Computed values

- TiRuAl in Amm2, +3% [001] uniaxial strain, lateral dimensions fixed: r2SCAN+rVV10 theoretical band gap 0.00 eV
- W₃MoSe₆Te₂ in Pmm2: GW (G₀W₀@PBE) theoretical band gap 1.25 eV
- Sc2NbVO8 in I-4m2: HSE theoretical band gap 4.64 eV
- Ba2Zn2Sn in C2/c: HSE theoretical band gap 0.00 eV
- TiNbRh6In4 in Cmmm: optB88-vdW theoretical band gap 0.00 eV
- C8H10INO in P-1: mTASK theoretical band gap 2.83 eV
- Al₂STe₂ in Imm2: HSE theoretical band gap 3.31 eV
- UPd4Al in F-43m: PBEsol+SOC theoretical band gap 0.00 eV